Calculations on the (100) surface plane of ZrPtSi$_2$ (space group Pmn2$_1$, No. 31) (12.3-Å-thick slab) with PBE yield a WF of 4.15 eV.
With AM05, we obtain for the (11-20) surface plane of TaPbSe$_2$ (space group P-6m2, No. 187) (10.2-Å-thick slab) a WF of 3.94 eV.
Calculations on the (001) surface plane of Hf$_2$NbN$_3$ (space group Immm, No. 71) (4.7-Å-thick slab) with PBEsol yield a WF of 3.80 eV.
Calculations on an I atom occupying a Te lattice site (I$_\text{Te}$) (6-fold site) in a sheet of SnBi$_2$Te$_4$ (x_I = 6.25%) with B3LYP yield a WF of 3.81 eV.
With PBE+D3, we obtain for the (110) surface plane of LaO (space group Fm-3m, No. 225) (5.4-Å-thick slab) a WF of 2.40 eV.
Calculations on the (11-20) surface plane of Ge$_3$C (space group P3m1, No. 156) (3.6-Å-thick slab) with LDA yield a WF of 4.61 eV.
Calculations on the (001) surface of rock-salt InN (space group Fm-3m) (11.6 Å film) with PBEsol (remark: doubtful) yield a WF of 4.31 eV.
With vdW-DF2, we obtain for the (11-20) surface of MnSiSb2 (space group P3m1) (4.0 Å film) a WF of 4.73 eV.
With PBEsol, we obtain for the (110) surface of PdAsSe (space group P213) (4.3 Å film) a WF of 4.86 eV.
With PBEsol, we obtain for the (001) surface plane of wilkmanite (Ni$_3$Se$_4$) (5.3-Å-thick slab) a WF of 5.17 eV.
Calculations on a freestanding sheet of Bi$_3$Se$_4$ (space group R-3m, No. 166) (layer number N = 1) with LDA yield a WF of 4.79 eV.
Calculations on the (001) surface plane of AgAl$_5$ (space group P2/m, No. 10) (20.8-Å-thick slab) with LDA yield a WF of 4.18 eV.
Calculations on the (11-20) surface plane of NiAl$_3$ (space group R-3m, No. 166) (5.6-Å-thick slab) with PBEsol yield a WF of 4.33 eV.
Calculations on the (100) surface plane of CaMnSi (space group P4/nmm, No. 129) (5.9-Å-thick slab) with PBE yield a WF of 3.19 eV.
Calculations on a (101) film of Th2Ag (about 9 Å thick, with Hg for the outermost Ag) with LDA yield a WF of 3.75 eV.
Calculations on a freestanding sheet of CoI$_2$ with PBE yield a WF of 5.39 eV.
Experimentally, CoSi2 (Fm-3m) has a work function of 4.4 eV (approximate mid-value of reported values). Calculations on the (111) surface plane of fluorite-type CoSi$_2$ (9.2-Å-thick slab) with PBE yield a WF of 5.06 eV.
Calculations on the (010) surface plane of WVO$_4$ (space group Cmmm, No. 65) (10.3-Å-thick slab) with PBE yield a WF of 4.89 eV.
With vdW-DF-cx, we obtain for the (100) surface plane of Cr$_2$Tl (space group I4/mmm, No. 139) (6.1-Å-thick slab) (remark: doubtful) a WF of 4.24 eV.
Calculations on the (11-20) surface plane of NiAs-type TiAs (5.4-Å-thick slab) with LDA yield a WF of 4.32 eV.
With revPBE, we obtain for the (100) surface plane of WGeSi (space group I4mm, No. 107) (4.9-Å-thick slab) a WF of 4.66 eV.
With PBEsol, we obtain for the (111) surface plane of awaruite (Ni$_3$Fe) (8.1-Å-thick slab) a WF of 5.17 eV.
Calculations on the (010) surface of MgZn3O4 (space group Amm2) (11.9 Å film) with HSE06@PBE (remark: doubtful: the step to a band edge, which was taken from another method's bands, may not hold here) yield a WF of 6.24 eV.
Calculations on a freestanding sheet of TaMoSe$_4$ (space group Cm, No. 8) (2-layer stack) with r2SCAN+D3(BJ) yield a WF of 5.63 eV.